Computed values

Task: estimate the HSE06 hybrid DFT result for phosphorus at the oxygen position (P_O) (4-fold site) in RbCrS2O8 in P-3, No. 147 (1 in 24) (remark: doubtful: the run may have ended in a false, metastable or unconverged electronic or spin state).
Answer: total spin moment m_s of the cell 10 μB

Q: What does DFT (PBEsol) give for Co substituting for Mn in VMnGaC in P-3m1 (1 in 8)?
A: The unit cell dimension a is 2.880 Å, the lattice parameter c is 12.45 Å, the doped-site bond distance d_avg, averaged over the 3 nearest neighbours is 1.957 Å and the volumetric strain based on volume per atom is -0.545 %.

Task: estimate the HSE06 hybrid DFT result for nickel at the manganese position (Ni_Mn) (site 1 of 2) in RuMn3S6 in R-3, No. 148 (1 in 9) (remark: not the ground state; doubtful: it includes the strain energy of another functional's geometry).
Answer: substitutional energy 0.68 eV

Q: What does r2SCAN meta-GGA give for Cr substituting for Mo (next to 6 S) in NbMo3S7Se in Pm (1 in 6)?
A: The near-Fermi-level density of states (DOS, window half-width ≈ 0.4 eV) is 0.212 states/eV per atom, the electron spin polarization in an energy window around E_F is -28.68 %, the total spin moment m_s of the cell is 1.246 μB and the max. atomic spin moment m_s is 1.875 μB.

Q: What does SCAN+rVV10 give for yttrium at the lanthanum position (Y_La) (next to 4 Pd and 8 Si) in La2PdSi3 in Fmmm, No. 69 (1 in 8) (remark: doubtful: it includes the strain energy of another functional's geometry)?
A: The substitutional energy is 0.04 eV.

Task: estimate the DFT (PBEsol) result for HfScMn4Al8 in P4/mmm.
Answer: magnetic moment 0.52 μB/atom

Q: What does HSE06 hybrid DFT give for a neutral Mo vacancy in Ta3NbMo2 in P4/mmm (24-atom cell, from the pure elements) (remark: doubtful: it includes the strain energy of another functional's geometry)?
A: The formation energy is 3.42 eV.

Q: What does HSE06 hybrid DFT give for Ta3Mo in Pmma, No. 51?
A: The near-Fermi-level density of states (DOS, window half-width ≈ 0.2 eV) is 0.725 states/eV per atom.

Q: What does DFT (PBEsol) give for Hf2TaNbCr2N6 in C2, No. 5?
A: The cell volume per atom is 10.3 Å³ per atom.

Task: estimate the DFT (PBEsol) result for Pb substituting for Ni in ZrNi2Si2 in I4/mmm (1 in 10).
Answer: near-Fermi-level density of states (DOS, window half-width ≈ 0.4 eV) 0.455 states/eV per atom

Task: estimate the DFT (PBEsol) result for a neutral vacancy on the cobalt sublattice (V_Co) (next to 8 Co and 4 Ni) in MnCo5Ni2 in P4/mmm, No. 123 (32-atom cell, from the pure elements).
Answer: formation energy 2.15 eV

Task: estimate the AM05 result for a neutral Al vacancy (next to 2 As and 2 Sb) in In4Al4As3Sb5 in Fmm2 (32-atom cell, from the pure elements) (remark: doubtful: it includes the strain energy of another functional's geometry).
Answer: formation energy 2.56 eV

Task: estimate the HSE06 hybrid DFT result for Co substituting for V (site 1 of 2) in V2O3 in Ia-3 (1 in 16) (remark: doubtful: the run may have ended in a false, metastable or unconverged electronic or spin state).
Answer: near-Fermi-level density of states (DOS, window half-width ≈ 0.4 eV) 0.028 states/eV per atom, electron spin polarization in an energy window around E_F 100 %, total spin moment m_s of the cell 30 μB and max. atomic spin moment m_s 1.674 μB

Q: What does HSE06 hybrid DFT give for the (110) surface of MgFe4Rh5 in P4/mmm (4.2 Å film)?
A: The near-Fermi-level density of states (DOS, window half-width ≈ 0.2 eV) is 0.356 states/eV per atom, the electron spin polarization in an energy window around E_F is -37.63 % and the max. atomic spin moment m_s is 3.654 μB.

Task: estimate the r2SCAN meta-GGA result for In4GaAlN3As3 in Cm, No. 8.
Answer: mass density 5.824 g/cm3, mean nearest-neighbour distance 2.167 Å, unit cell dimension a 6.534 Å, b 11.29 Å, lattice parameter c 6.357 Å and lattice parameter β (conventional cell) 90.26 °

Task: estimate the r2SCAN meta-GGA result for the (010) facet of Ca3Pt2Au in Cmmm, No. 65 (14.7 Å film).
Answer: near-Fermi-level density of states (DOS, window half-width ≈ 0.2 eV) 0.314 states/eV per atom